Computed values

We ran r2SCAN on Ba₂CoSbO₆ (space group Fm3̄m) (remark: not the ground state) and found that its formation energy per atom is -2.2 eV per atom.
When In₂SSe₂ (space group C2/m) is calculated with PBEsol (remark: without LO-TO splitting), the highest phonon wavenumber at q = 0 (without LO–TO splitting) is 262 1/cm.
We ran HSE06 on ordered Cs₀.₅K₁.₅AgSb (space group Pm) and found that its maximum phonon frequency at Γ (simulation cell) is 186.8 1/cm and its energy of mixing ΔE_mix (reference states: K₂AgSb and Cs₂AgSb, both in space group Cmcm) is 12.99 meV atom⁻¹.
When BaSrRhGe (space group R3m) is calculated with PBEsol, the density of states within about 0.2 eV of the Fermi energy is 1.082 states/eV per atom, the Fermi velocity averaged over the Fermi surface is 1.962 10⁵ m/s, the Hill-averaged shear modulus GH is 8.11 GPa, the E_Hill is 21.82 GPa, the elastic constant C11 is 63.40 GPa and the elastic constant C12 is 34.58 GPa.
When ordered Sr₀.₂₅Ca₀.₇₅O (space group Pm3̄m) is calculated with r²SCAN+D3(BJ)-ATM, the total (electronic + ionic) dielectric constant is 18.
We ran PBEsol on AuInTe₂ (space group P1) (remark: without LO-TO splitting) and found that its highest phonon wavenumber at q = 0 (without LO–TO splitting) is 182 1/cm.
When defect chalcopyrite MnGa₂S₄ is calculated with r²SCAN+SOC, the highest spin moment of any atom is 4.390 μB and the largest orbital moment magnitude on any atom is 0.001 μB.
We ran HSE06+D3 on LaH₂Br (space group R3̄m) (at 3 GPa) and found that its calculated bandgap is 3.2 eV.
We ran r²SCAN+rVV10 on NiCu₂In (space group P4/mmm) (on the lattice of NiCu2Al) and found that its density of states within about 0.2 eV of the Fermi energy is 0.402 states/eV per atom, its Fermi velocity averaged over the Fermi surface is 6.837 10⁵ m/s and its highest spin moment of any atom is 0.000 μB.
We ran vdW-DF3-opt1 on In₂Se (space group P3̄m1) and found that its density of states within about 0.2 eV of the Fermi energy is 0.300 states/eV per atom and its Fermi velocity averaged over the Fermi surface is 8.545 10⁵ m/s.
When MgCd₂Zn₃Te₆ (space group P3m1) is calculated with B3LYP, the calculated smallest valence-to-conduction band gap at the same k-point is 1.839 eV.
We ran PET-OMat-S (machine-learned potential) on PtCoNi₂Si₂ (space group P4mm) and found that its elastic constant C44 is 62.38 GPa, its Voigt-Reuss-Hill Poisson ratio ν_VRH is 0.345, its vL (polycrystal) is 5.491 km/s, its isotropic aggregate VS is 2.671 km/s and its Debye temperature (elastic) is 388.6 K.
We ran HSE06 on w-BN and found that its calculated bandgap is 6.5 eV. In experiments on BN (hexagonal, P63/mmc), the band gap is 6.0 eV.
We ran PBEsol on CaHfO₃ (space group R3̄) and found that its K0 is 141 GPa.
When PtNiSe₄ (space group P2/m) is calculated with vdW-DF-cx, the density of states within about 0.2 eV of the Fermi energy is 0.459 states/eV per atom.
We ran r2SCAN on LaTi2InC (space group P4/mmm) (on the lattice of LaTi2AlC) and found that its spin polarization ratio near the Fermi energy is 30.99 % and its highest spin moment of any atom is 0.543 μB.
We ran r2SCAN on CsGaTe₂ (space group C2/c) and found that its total (electronic + ionic) dielectric constant is 9.
We ran r2SCAN on Y2PtTe (space group R3m) and found that its cell volume per atom is 27 Å3/atom.
We ran WC on ordered YAl₀.₅Ga₀.₅O₂S (space group I4mm) and found that its electron effective mass m* is 0.29 mₑ.
When Pt₂NiCuAl₂ (space group R3m) (+2.25% shear strain between [1-100] and [11-20]) is calculated with PET-OMat-S (machine-learned potential), the lowest zone-center optical phonon frequency (negative if imaginary) is 58.43 1/cm.
We ran HSE06 on BaAlGaB₂O₇ (space group R3) and found that its calculated bandgap is 6.1 eV.
We ran PET-OMat-S (machine-learned potential) on D03 Cu₃Al (remark: without LO-TO splitting) and found that its highest phonon wavenumber at q = 0 (without LO–TO splitting) is 285 1/cm.
We ran WC on Pb2AlTaO6 (space group Fm-3m) (remark: without LO-TO splitting) and found that its highest phonon wavenumber at q = 0 (without LO–TO splitting) is 822 1/cm.
We ran HSE06 on zinc blende AlAs (space group F4̄3m) (-1% biaxial strain in the (111) plane) and found that its calculated bandgap is 2.1 eV. When unstrained AlAs (F-43m) is measured, the band gap is 2.16 eV (approximate).